r2SCAN+rVV10 predicts that the (010) surface of RuNi5 (space group Pmmn) (11.2 Å film) has a density of states within about 0.2 eV of the Fermi level of 0.954 states/eV per atom, a spin polarisation near the Fermi level of -49.80 % and a largest spin moment on one atom of 1.501 μB.
r²SCAN gives Zr6N6Te2S (space group No. 162) an energy of formation of -1.73 eV per atom.
PBEsol gives a neutral Fe vacancy in FeAsO4 (space group C2) (24-atom cell) a mean outward shift of the defect site's first shell of neighbours of -0.307 Å and a largest shift of a host atom of 1.024 Å.
TASK gives a substitutional iron impurity at the manganese site (site 2 of 2) in MnP4 (space group No. 9) (substitution level 1/8) a net spin moment of the cell of 1 μB and a largest spin moment on one atom of 1.065 μB.
LC-ωPBE gives chalcopyrite ZnGeAs2 a calculated widest gap near the Fermi level of 5.984 eV and a calculated gap between filled and empty levels of 5.984 eV. When ZnGeAs2 (I-42d) is measured, the band gap is 1.16 eV (chalcopyrite).
TM gives the (100) surface of Ni2ZrGe2 (space group No. 129) (slab thickness = 7.6 Å) (remark: doubtful: it includes the strain energy of another functional's geometry) a surface energy of 1.94 J/m².
HISS predicts that the (11-20) surface of Co3Al4 (space group No. 160) (slab thickness = 5.4 Å) (remark: doubtful: it includes the strain energy of another functional's geometry) has a surface energy of 1.46 J/m².
r2SCAN+rVV10 gives a neutral aluminum vacancy (site 1 of 5) in Mo2NiAl9 (space group No. 1) (pure-element reservoirs, 36-atom supercell) (remark: doubtful: it includes the strain energy of another functional's geometry) a defect formation energy of 1.76 eV.
r2SCAN+D3(BJ) gives Nb substituting for Ta (next to 6 S) in TaWS3Se (space group P1) (1 in 4) a lattice constant a of 3.283 Å, a lattice constant b of 5.696 Å, a lattice constant c of 12.81 Å, a mean distance from the doped site to its 6 nearest neighbours of 2.463 Å and a change in volume per atom of 0.099 %.
r²SCAN gives a film with its surfaces parallel to the (11-20) planes of Y4PdCu2Zn (t_film ≈ 7 Å, surface ∥ parent {110}_cubic) a density of states within about 0.2 eV of the Fermi level of 0.811 states/eV per atom.
MGGAC gives W2Se3Te (space group Pmm2) a calculated widest gap near the Fermi level of 0.993 eV and a calculated gap between filled and empty levels of 0.993 eV.
HSE06 predicts that the (100) surface of Mg2LaPt2 (space group I4/mmm) (10.2 Å film) (remark: doubtful) has a density of states within about 0.2 eV of the Fermi level of 0.303 states/eV per atom.
PBEsol predicts that the (0001) surface of FeCo3Ni3 (space group No. 176) (slab thickness = 10.0 Å) (remark: doubtful) has a density of states within about 0.2 eV of the Fermi level of 0.837 states/eV per atom and a spin polarisation near the Fermi level of -62.52 %.
PBEsol gives the (100) surface of Cd2ZnSeTe2 (space group No. 119) (slab thickness = 8.8 Å) a surface energy of 0.30 J/m².
PBEsol predicts that La substituting for Sr (10-fold site) in Sr3SiO5 (space group I4/mcm) (1 in 12) (remark: doubtful: the moment doesn't fit the electron count, so bands are partly filled on this k-mesh) has a calculated widest gap near the Fermi level of 4.025 eV and a calculated gap between filled and empty levels of 0.000 eV.
WC gives the (010) surface of Y2Se3 (space group No. 15) (slab thickness = 18.0 Å) an electron affinity of 3.79 eV.